Simulation summary

At the r2SCAN with semicore states level, an O atom (bonded to 1 In, 1 Ga and 1 Zn at 1.79 to 2.07 Å) in a-InGaZnO4 cooled at a rate of 270 × 10¹² K/s (pristine structure from quench run 1) (remark: such values missed their lab check; a learned potential made the glass) shows a ¹⁷O quadrupole coupling constant (C_Q) of 4.95 MHz.
According to DFT-r2SCAN, an O atom (bonded to 1 In and 3 Zn; 2.54 Å from the defect) at interstitial H (charge -1; as H on metal; nearest metals Zn at 1.7 Å, In at 2.0 Å, Zn at 2.4 Å, Zn at 3.1 Å and Ga at 3.3 Å) in amorphous InGaZnO_x (In/Ga/Zn molar ratio 1/1/4) (remark: such values missed their lab check; a learned potential made the glass; usually not the lowest form at this charge) has a ¹⁷O quadrupole coupling constant (C_Q) of 2.44 MHz and an electric field gradient asymmetry parameter of 0.69.
According to DFT-r2SCAN, an O atom (neighbours Ga at 1.84 Å (which has 4 O), Ga at 2.05 Å (5 O), Zn at 2.07 Å (5 O), In at 2.30 Å (4 O); 2.94 Å from the defect) at interstitial H (charge -1; as H on metal; nearest metals In at 1.7 Å, Ga at 2.9 Å, In at 3.0 Å, In at 3.4 Å and In at 3.4 Å) in amorphous InGaZnO_x (In/Ga/Zn molar ratio 3/1/2) (remark: such values missed their lab check; a learned potential made the glass; usually not the lowest form at this charge) has a ¹⁷O quadrupole coupling constant (C_Q) of -3.21 MHz and an electric field gradient asymmetry parameter of 0.59.
According to HSE06 on r2SCAN geometries, an O atom (bonded to 3 In; 2.91 Å from the defect) at an O vacancy holding two H (charge +2; as one H on metal and a hydroxyl; the missing O was bonded to 3 In and 1 Ga; nearest metals Ga at 1.8 Å, In at 2.3 Å, In at 2.5 Å, In at 2.5 Å and Ga at 3.6 Å) in amorphous InGaZnO_x (In/Ga/Zn molar ratio 2/1/2) (remark: such values missed their lab check; a learned potential made the glass) has a ¹⁷O quadrupole coupling constant (C_Q) of 5.28 MHz.
According to r2SCAN with semicore states, an O atom (bonded to 4 In at 2.14 to 2.24 Å) in amorphous InGaZnO_x (In/Ga/Zn molar ratio 10/1/1) (pristine structure from quench run 2) (remark: such values missed their lab check; a learned potential made the glass) has a ¹⁷O quadrupole coupling constant (C_Q) of -2.53 MHz.
At the HSE06 on r2SCAN geometries level, an O atom (bonded to 3 In; 3.72 Å from the defect) at an O vacancy (charge +2; the missing O was bonded to 2 In and 2 Zn; nearest metals In at 2.2 Å, In at 2.3 Å, Zn at 2.4 Å, Zn at 2.8 Å and Zn at 3.0 Å) in amorphous In-Ga-Zn oxide (In:Ga:Zn = 3:1:1) (remark: such values missed their lab check; a learned potential made the glass) shows a ¹⁷O quadrupole coupling constant (C_Q) of 5.45 MHz.
At the DFT-r2SCAN level, an O atom (bonded to 3 Ga; 3.85 Å from the defect) at interstitial H (charge -1; as a hydroxyl; nearest metals Ga at 2.3 Å, Ga at 2.4 Å, In at 2.6 Å, Ga at 2.8 Å and Ga at 3.0 Å) in amorphous oxide of In and Ga in the atomic ratio 1:5 (remark: such values missed their lab check; a learned potential made the glass; metals trap two of the electrons, and in HSE06 such forms are almost never as stable as charge +1) shows a ¹⁷O quadrupole coupling constant (C_Q) of 4.93 MHz and an electric field gradient asymmetry parameter of 0.70.
According to LAK on r2SCAN geometries, an O atom (bonded to 2 In and 1 Ga; 2.57 Å from the defect) at an O vacancy holding two H (charge 0; as two H on metals; the missing O was bonded to 3 In and 1 Ga; nearest metals Ga at 1.9 Å, In at 2.2 Å, In at 2.3 Å, In at 2.5 Å and In at 3.4 Å) in amorphous oxide of In and Ga in the atomic ratio 2:1 (remark: such values missed their lab check; a learned potential made the glass) has a ¹⁷O quadrupole coupling constant (C_Q) of 5.15 MHz.
At the HSE06 on r2SCAN geometries level, an O atom (bonded to 3 In; 3.87 Å from the defect) at an O vacancy holding two H (charge 0; as two H on metals; the missing O was bonded to 3 In and 1 Zn; nearest metals In at 2.0 Å, In at 2.5 Å, Zn at 2.5 Å, In at 2.7 Å and In at 2.8 Å) in amorphous InGaZnO_x (In/Ga/Zn molar ratio 5/1/3) (remark: such values missed their lab check; a learned potential made the glass; includes a lasting rearrangement of the glass) shows a ¹⁷O quadrupole coupling constant (C_Q) of 4.15 MHz.
According to LAK on r2SCAN geometries, an O atom (bonded to 2 Ga and 1 Zn at 1.80 to 1.99 Å) in amorphous InGaZnO_x (In/Ga/Zn molar ratio 1/4/1) (pristine structure from quench run 1) (remark: such values missed their lab check; a learned potential made the glass) has a ¹⁷O quadrupole coupling constant (C_Q) of 4.48 MHz.
According to HSE06 on r2SCAN geometries, an O atom (bonded to 1 Ga and 2 Zn at 1.85 to 1.94 Å) in amorphous oxide of Ga and Zn in the atomic ratio 1:2 (pristine structure from quench run 1) (remark: such values missed their lab check; a learned potential made the glass) has a ¹⁷O quadrupole coupling constant (C_Q) of 5.12 MHz.
According to LAK on r2SCAN geometries, an O atom (bonded to 1 In, 1 Ga and 1 Zn; to 2 In and 1 Zn without the defect; 3.89 Å from the defect) at an O vacancy holding one H (charge -1; as H on metal; the missing O was bonded to 1 In, 1 Ga and 1 Zn; nearest metals Zn at 1.9 Å, In at 2.2 Å, Ga at 2.4 Å, Ga at 3.0 Å and Ga at 3.4 Å) in amorphous InGaZnO_x (In/Ga/Zn molar ratio 2/1/1) (remark: such values missed their lab check; a learned potential made the glass; metals trap two of the electrons, and in HSE06 such forms are almost never as stable as charge +1; includes a lasting rearrangement of the glass) has a ¹⁷O quadrupole coupling constant (C_Q) of 3.94 MHz.
At the LAK on r2SCAN geometries level, an O atom (bonded to 4 In at 2.10 to 2.31 Å) in amorphous form of In2O3 (pristine structure from quench run 4) (remark: such values missed their lab check; a learned potential made the glass) shows a ¹⁷O quadrupole coupling constant (C_Q) of -1.01 MHz.
According to LAK on r2SCAN geometries, an O atom (neighbours Zn at 1.93 Å (which has 4 O), Zn at 1.96 Å (4 O), In at 2.05 Å (6 O); 2.9 Å from the defect) at interstitial H (charge -1; as H on metal; nearest metals In at 1.8 Å, Ga at 2.7 Å, In at 2.9 Å, Ga at 3.3 Å and Ga at 3.7 Å) in amorphous In-Ga-Zn oxide (In:Ga:Zn = 2:2:1) (remark: such values missed their lab check; a learned potential made the glass; usually not the lowest form at this charge; includes a lasting rearrangement of the glass) has a ¹⁷O quadrupole coupling constant (C_Q) of 4.22 MHz and an electric field gradient asymmetry parameter of 0.40.
At the HSE06 on r2SCAN geometries level, an O atom (neighbours Zn at 1.95 Å (which has 3 O), Zn at 1.98 Å (4 O), In at 2.09 Å (5 O), In at 2.13 Å (6 O); 2.78 Å from the defect) at an O vacancy (charge 0; the missing O was bonded to 2 In and 2 Zn; nearest metals Zn at 1.6 Å, In at 2.0 Å, Zn at 2.2 Å, In at 2.6 Å and Zn at 2.7 Å) in amorphous oxide of In and Zn in the atomic ratio 1:3 (remark: such values missed their lab check; a learned potential made the glass; it may ionize in a larger cell) shows a ¹⁷O quadrupole coupling constant (C_Q) of 4.41 MHz and an electric field gradient asymmetry parameter of 0.38.
According to r2SCAN with semicore states, an O atom (bonded to 1 Ga and 2 Zn at 1.83 to 1.97 Å) (the higher in coupling of 2 such) in amorphous Ga-Zn oxide (Ga:Zn = 1:1) (defect-free, quenched sample 1) (remark: such values missed their lab check; a learned potential made the glass) has a ¹⁷O quadrupole coupling constant (C_Q) of 4.06 MHz.